Simulation summary

HSE06 gives the Ir<sub>Hf</sub> defect in m-hafnium oxide (charge 0, spin 1/2, about C1 symmetry, nucleus: Hf with 7 O at 2.05 to 2.29 Å, 3.35 Å from the atom with the most spin) (remark: hardly checked against measurements for such a metal; the isotropic part lacks core polarization) an isotropic hyperfine coupling constant of ¹⁷⁷Hf of 12.0 MHz and a ¹⁷⁷Hf anisotropic hyperfine parameter b (A∥ = a + 2b) of 0.81 MHz.